DFT results

SiBrI3 bound to the Si-terminated (210) face of TiSi (unit cell with b < c < a) | detailed balance with unit sticking on optB88-vdW//rev-vdW-DF2 (remark: the same calculation in rev-vdW-DF2 missed its lab check on binding energies; an adsorbate has partly split; some starts fell apart, so it may be short-lived) | log10 k_des (s⁻¹) at 200 °C: -9.3 | log10 k_des (s⁻¹) at 300 °C: -4.8 | log10 k_des (s⁻¹) at 400 °C: -1.7
CH3CHOH on F-precovered Ir(111) (11.6 F/nm²), 1.03 nm² cell | rev-vdW-DF2 | shortest C–Ir bond length between adsorbate and surface: 2.13 angstrom | shortest O–Ir bond length between adsorbate and surface: 2.14 angstrom | longest C-H bond length in the adsorbate: 1.14 angstrom | internal C-C bond length of the adsorbate: 1.50 angstrom | C–O bond distance in the adsorbate: 1.47 angstrom | O–H bond distance in the adsorbate: 1.01 angstrom
dissociative ionization of gaseous IO2 into IO + O⁺ + 2 e⁻ by electron impact | r²SCAN-D4//ωB97X-D3(BJ) (remark: not checked against measurements) | thermodynamic energy threshold E_thr at 0 K: 16.35 eV
hydrogen interstitial (H_i) in amorphous In-Zn oxide with In:Zn = 5:1 | HISS (remark: a learned potential made the glass; not checked against measurements; some of its traps are shallow in r2SCAN, and may ionise in a larger cell) | site-to-site standard deviation of the energy difference between the OH configuration with two adjacent trapped electrons and the hydride configuration (q = -1): 0.41 eV
gas-phase dissociative ionization e⁻ + Hf(MeCp) → Hf + MeCp⁺ + 2 e⁻ | ωB97M-V//ωB97X-D3(BJ) (remark: not checked against measurements; an atom's spin-orbit lowering may be too small; a ground state's spin is unsure) | thermodynamic energy threshold E_thr at 0 K: 12.14 eV
amorphous oxide with a metal composition of In:Ga:Zn = 2:1:1, O atom (bonded to 2 In and 1 Zn; 3.54 Å from the defect) at interstitial H (charge +1; as a hydroxyl; nearest metals Ga at 2.5 Å, Zn at 2.6 Å, In at 2.7 Å, Zn at 2.8 Å and In at 3.0 Å) | DFT (r2SCAN) (remark: not checked against measurements; a learned potential made the glass; includes a lasting rearrangement of the glass; without the cell's charged background, about 0.2 eV higher per unit of positive charge; with the core hole its sign may differ) | initial-state contribution to the O 1s binding energy shift from the average over O atoms in the defect-free film: -0.18 eV | defect-induced initial-state shift in the O 1s binding energy of the same atom: -0.04 eV
Sn(NMe2)4 adsorbed on dried amorphous SiO2, with strained, exposed Si and 1.4 free OH per nm², coverage 0.69 per nm², intact | r²SCAN+rVV10 (remark: this method missed its lab check; one small patch, and a learned potential made the glass; the surface is metastable, as it has a lower form) | adsorption energy, defined as E(adsorbate/surface) − E(surface) − E(free adsorbate): -3.41 eV
amorphous Al2O3/bixbyite In2O3(001) heterostructure containing a near-interface N_O center with extra H, 2.5 Å into the bixbyite In2O3 from interface 1 | hybrid DFT (HSE06) (remark: one site in one model; the passivant doesn't stay bonded at the defect) | total spin magnetization in charge state +3: 1 μB | largest Hirshfeld atomic magnetic moment, on N, in charge state +3: 0.60 μB
amorphous oxide with a metal composition of In:Ga:Zn = 1:1:4, O atom (bonded to 1 In and 3 Zn; 3.44 Å from the defect) at interstitial H (charge +1; as a hydroxyl; nearest metals Zn at 2.5 Å, Zn at 2.5 Å, Zn at 2.6 Å, Zn at 2.7 Å and Ga at 3.2 Å) | LAK on r²SCAN geometries (remark: such values missed their lab check; a learned potential made the glass; the sign means little, as η is near 1) | ¹⁷O C_Q: -2.57 MHz
gaseous Sn(NEtMe)4, name: tetrakis(ethylmethylamido)tin | ωB97M-V//ωB97X-D3(BJ) | Sn-centred 5p character of the orbital holding the additional electron in the structurally relaxed anion: 30 % | N-centred 2p character of the orbital holding the additional electron in the structurally relaxed anion: 30 % | Sn-centred 5s character of the orbital holding the additional electron in the structurally relaxed anion: 20 % | N-centred 2s character of the orbital holding the additional electron in the structurally relaxed anion: 6 % | C-centred 2p character of the orbital holding the additional electron in the structurally relaxed anion: 5 % | H-centred 1s character of the orbital holding the additional electron in the structurally relaxed anion: 5 %
amorphous indium gallium oxide with an atomic In:Ga ratio of 1:5, Ga atom (bonded to 6 O; 3.44 Å from the defect) at an O vacancy holding two H (charge 0; as two H on metals; the missing O was bonded to 1 In and 3 Ga; nearest metals Ga at 2.1 Å, Ga at 2.1 Å, In at 2.3 Å, Ga at 2.8 Å and In at 3.5 Å) | LAK on r²SCAN geometries (remark: such values missed their lab check; a learned potential made the glass) | quadrupole interaction constant C_Q of the ⁷¹Ga nucleus: 12.6 MHz
α-Al2O3, Zr_Al defect, charge -1, spin 1, about C3 symmetry, nucleus: Al with 6 O at 1.84 to 1.97 Å, 4.76 Å from the atom with the most spin, mean of 3 alike | hybrid DFT (HSE06) | site spin magnetisation (Voronoi-cell integration): 0.002 electrons | s-projected spin magnetization within the atom's PAW sphere: 0.001 electrons | integrated p spin density inside the atomic PAW sphere: 0.001 electrons
gaseous TiCpCl2, name: dichloro(cyclopentadienyl)titanium | PBE0-D3(BJ)//ωB97X-D3(BJ) (remark: not checked against measurements) | first vertical ionization energy: 7.85 eV | adiabatic ionisation energy: 7.73 eV | electron affinity at the fixed neutral geometry: 1.13 eV | adiabatic EA: 1.44 eV | E(neutral) − E(anion) at the anion's equilibrium geometry: 1.73 eV
C dangling bond back-bonded to three Si atoms near the interface of SiO2 on the polar (0001) and (000-1) faces of 4H-SiC, 0.8 Å into the 4H-SiC from interface 2, the C face, (000-1), of 4H-SiC against SiO2, total charge 0, reaction: among the atoms of C• + HCl, a step that breaks Cl-H and forms Si-Cl and O-H | r²SCAN + transition-state theory with a kT/h prefactor (remark: one path at one site in one model; a more direct path may be much lower; not checked against measurements) | log10 of the forward rate constant (s⁻¹) from the ZPE-corrected barrier at 125 °C: -6.9 | log10 of the forward rate constant (s⁻¹) from the ZPE-corrected barrier at 400 °C: 1.5 | log10 of the backward rate constant in s⁻¹, including ZPE correction, at 125 °C: 10.7 | log10 of the backward rate constant in s⁻¹, including ZPE correction, at 400 °C: 11.8
(22-41)[1-100] symmetric tilt grain boundary in hcp Ti | DFT (r2SCAN) (remark: not checked against measurements) | single-crystal cleavage work parallel to the boundary planes: 4.07 J m-2
wurtzite Al0.67Sc0.33N with Zn on 6.25% of the cation sites and compensating vacancies on 2.08% of the N sites, stress-free, one quasi-random Al29Sc16Zn3N47 cell, uniform polarization reversal through the layered hexagonal structure | DFT (PBEsol) | ferroelectric polarization P_s along c, half of the total reversal 2P_s: 104.4 μC cm⁻²
aqueous [In(CH3N5)(OH)(H2O)4]²⁺, octahedral, singlet, ligand bound by 1 ring N, protonated at ring N; ligand, in any protonation state: 5-aminotetrazolate | ωB97M-V/SMD//B3LYP-D4 with no outer waters | HOMO energy: -9.763 eV | LUMO energy (may be a diffuse state): 0.042 eV | implicit-solvent free energy of solvation: -901.5 kJ mol⁻¹ | dipole moment about the center of mass: 9.35 D
CH3CH2CH* → CH3CH2C* + H* on the Al-terminated θ-CuAl2(001) surface | harmonic transition-state theory on r²SCAN+rVV10//rev-vdW-DF2 (remark: the same calculation in rev-vdW-DF2 missed its lab check on barriers; the surface itself rearranges) | log10 k_fwd (s⁻¹) at 200 °C: -1.6 | log10 k_fwd (s⁻¹) at 300 °C: 1.0 | log10 k_fwd (s⁻¹) at 400 °C: 2.9 | log10 of the reverse rate constant in s⁻¹ at 300 °C, per site at unit coverages: 4.9
one Ni atom on free-standing monolayer 1H-WSe2 with two Se vacancies, one in each face and as close as they can be | RPBE on r²SCAN+rVV10 geometries (remark: not checked against measurements) | ΔE‡ for passage through the sheet, relative to the landing site: 2.15 eV
orthorhombic Pca2_1 HfO2 with Gd and Si on 12.5% and 6.25% of the cation sites and compensating V_O on 3.12% of the O sites, stress-free, one quasi-random Hf26Gd4Si2O62 cell | DFT (LDA) (remark: the polar phase is strongly distorted; functionals disagree widely) | one third of the trace of the static dielectric tensor at fixed strain: 24.9 | static relative permittivity ε_r along the long axis a at constant strain: 19.4 | static dielectric constant along b at fixed strain: 25.3 | static k value along the polar c axis at fixed strain: 29.9
Si-rich a-SiN:H with 13 at.% H (Si52N56H16 model), one H2O molecule | r²SCAN on r²SCAN+rVV10 geometries (remark: not checked against measurements; the glass is a bond-switching model; for the intact gas, which may also react with the glass; may be too low, as a cell with no path isn't counted) | barrier to permeation (highest point of the easiest path through the glass, relative to the free gas, median from one cell): 4.43 eV | barrier to diffusion (highest point of the easiest path through the glass, relative to the lowest site, median from one cell): 4.82 eV
rutile-type TaO2, r2SCAN structure | r²SCAN with spin–orbit coupling + Boltzmann transport with a constant relaxation time (remark: the same calculation in r2SCAN missed its lab check on Hall coefficients for a constant mean free path; the lattice has imaginary phonons at 295 K in one or more functionals; so anisotropic that a polycrystal's value can lie far from the mean) | weak-field ordinary Hall coefficient at 295 K with the magnetic field along the a axis: -1.72 ×10⁻¹⁰ m³/C | R_H (ordinary, B → 0, B ∥ c, T = 295 K, negative if electron-like): -3.59 ×10⁻¹⁰ m³/C | ordinary Hall coefficient R_0 in the weak-field limit at 295 K, averaged over directions (negative for electron-like carriers): -2.34 ×10⁻¹⁰ m³/C
reaction Sc(cyclo[C(CH2)CHCHCHCH])* → Sc* + cyclo[C(CH2)CHCHCHCH]* on Al/Sc-terminated Al3Sc(111) precovered with 12.1 N per nm², 1.16 nm² cell | r²SCAN+rVV10//rev-vdW-DF2 (remark: the same calculation in rev-vdW-DF2 missed its lab check on clean surfaces' barriers; the layer has a lower arrangement that the search missed; the surface itself rearranges; counts from the reactant's rearranged layer; the top may be too high, as its layer is in a higher form than the reactant's; may include a further rebuilding of the surface) | transition-state energy relative to that on the clean surface, both referenced to the gas phase: -1.57 eV
clean GaN(0001)-2×2 with Ga adatoms, reaction GeH4(g) → GeH3* + H* (dissociative adsorption; GeH3 goes to the Ga rest atom and H to the Ga adatom) at an adatom and the nearest rest atom (bare Ga and bare Ga), 1.05 nm² cell | r²SCAN+rVV10 | product-state bond length of the newly formed Ge–Ga bond: 2.44 angstrom | product-state bond length of the newly formed H–Ga bond: 1.83 angstrom
gaseous Al(iPr)Cl⁻, anion of: chloro(isopropyl)aluminium | ωB97M-V//ωB97X-D3(BJ) | multiplicity of the electronic ground state: 1
a single W adatom on monolayer h-BN | r²SCAN+rVV10 | nearest-neighbor B distance at the saddle point of the minimum-barrier hop: 2.80 angstrom | elevation above the unadsorbed surface's outermost atom at the activated state of the easiest hop: 2.81 angstrom | Bader charge at the transition state of the lowest-barrier hop: 0.08 e | absolute Hirshfeld spin moment of the adatom at the saddle point of the easiest hop: 5.59 μB
the gas-phase dissociation SiCpH → SiCp + H | ωB97M-V//ωB97X-D3(BJ) (remark: not checked against measurements) | 0 K bond dissociation energy: 3.15 eV
polar orthorhombic (Pca21) Hf0.5Zr0.5O2 with Gd on 12.5% of the cation sites and Ta on 12.5% of the cation sites, stress-free, one quasi-random Hf12Zr12Gd4Ta4O64 cell, uniform polarization reversal with the polar and spacer layers swapping roles | DFT (r2SCAN) (remark: the same calculation in r2SCAN+rVV10 missed its lab check; another path to the same state is lower; real films switch at far lower fields) | theoretical intrinsic coercivity from the steepest slope of the polarization-reversal path, forward: 7.4 MV/cm | intrinsic coercive field for backward switching, from the steepest slope of the energy path: 10.7 MV/cm
La4B2CI5 (C2/m), r2SCAN structure, axes b < c < a | r²SCAN + Boltzmann transport with a constant mean free path (remark: this method missed its lab check; without dispersion, so weakly bound layers or chains may lie too far apart; so anisotropic that a polycrystal's value can lie far from the mean; numerically unsure, as it hardly conducts in one direction) | Hall carrier density at 295 K from the absolute value of the average Hall coefficient: 0.0339 ×10²² cm⁻³
gaseous Fe(CO)3(SMe2), name: tricarbonyl(dimethyl sulfide)iron | ωB97M-V//ωB97X-D3(BJ) (remark: a ground state's spin is unsure) | Fe 3d AO contribution to the ionized MO (vertical ionization): 59 % | C 2p AO contribution to the ionized MO (vertical ionization): 20 % | O 2p AO contribution to the ionized MO (vertical ionization): 15 % | rms radius of the orbital vacated by ionization without geometry relaxation: 1.6 angstrom
2×1-reconstructed Si(100) with both atoms of each dimer terminated by one H apiece, reaction [C4H9O3P]H* + Ru(EtCp)2 → [C4H9O3P]Ru(EtCp)* + EtCpH (Ru(EtCp)2 = bis(ethylcyclopentadienyl)ruthenium) at a full inhibitor layer of butylphosphonic acid (bound by BuPO3H2 + H* → PC4H10O3* + H2; 5.1 per nm²), 1.18 nm² cell, gas at 10 Pa | transition-state theory on r²SCAN+rVV10 (remark: not checked against measurements; from a constrained structure, not a true saddle; the final products' energy is unknown; with estimated vibrations) | log10 of the net rate per site in s⁻¹ at 150 °C, ignoring competing reactions: -76.3 | log10 of the net rate per site in s⁻¹ at 250 °C, ignoring competing reactions: -62.4 | log10 of the net rate per site in s⁻¹ at 350 °C, ignoring competing reactions: -52.9
Si3N4 (0001) (P63/m), β-Si3N4-type structure, 17.4 Å slab, relaxed in the 1×1 cell, cut between atomic planes 1.45 Å apart, with Si and N outermost on both sides, on one of the slab's two faces, for the Si atom 0.63 Å below the outermost atom | DFT (r2SCAN) (remark: may depend on the slab's thickness) | outward relaxation from the bulk position (lower of 2 distinct values): -0.15 angstrom | outward displacement from the bulk site (the higher of its 2 distinct values): -0.14 Å | in-plane shift Δr_∥ from the bulk lattice site: 0.51 angstrom | net Bader charge: 2.93 e | shortest silicon-nitrogen distance: 1.622 angstrom